Simulation summary

Within r2SCAN+U, Y2Mo2O7 [I41/a] is found to have an elastic compliance sum S11 + S12 at 0 K of 2.85 1/TPa, an elastic compliance S13 at 0 K of -1.12 1/TPa and an elastic compliance S33 at 0 K of 4.05 1/TPa. MgPd5P [P4/mmm] was studied in DFT-r2SCAN, where its elastic compliance sum S11 + S12 at 0 K equals 3.71 1/TPa, its elastic compliance S13 at 0 K equals -1.71 1/TPa and its elastic compliance S33 at 0 K equals 5.87 1/TPa. Within DFT-r2SCAN, Mg3Nb6O11 [P-3m1] is found to have an elastic compliance sum S11 + S12 at 0 K of 2.64 1/TPa, an elastic compliance S13 at 0 K of -0.95 1/TPa and an elastic compliance S33 at 0 K of 3.70 1/TPa. hexagonal Ge2Sb2Te5 [P-3m1] was studied in r2SCAN+rVV10, where its elastic compliance sum S11 + S12 at 0 K equals 12.8 1/TPa, its elastic compliance S13 at 0 K equals -7.34 1/TPa and its elastic compliance S33 at 0 K equals 37.9 1/TPa. Within DFT-r2SCAN, EuFe2As2 [I4/mmm] is found to have an elastic compliance sum S11 + S12 at 0 K of 8.48 1/TPa, an elastic compliance S13 at 0 K of -4.48 1/TPa and an elastic compliance S33 at 0 K of 17.8 1/TPa. Nb3B2 [P4/mbm] was studied in DFT-r2SCAN, where its elastic compliance sum S11 + S12 at 0 K equals 1.87 1/TPa, its elastic compliance S13 at 0 K equals -0.53 1/TPa and its elastic compliance S33 at 0 K equals 2.55 1/TPa. CuAu-type CuInS2 was studied in DFT-r2SCAN, where its elastic compliance sum S11 + S12 at 0 K equals 12.6 1/TPa, its elastic compliance S13 at 0 K equals -8.29 1/TPa and its elastic compliance S33 at 0 K equals 21.7 1/TPa. Within DFT-r2SCAN, Ce2RhIn8 [P4/mmm] is found to have an elastic compliance sum S11 + S12 at 0 K of 7.71 1/TPa, an elastic compliance S13 at 0 K of -2.66 1/TPa and an elastic compliance S33 at 0 K of 10.5 1/TPa.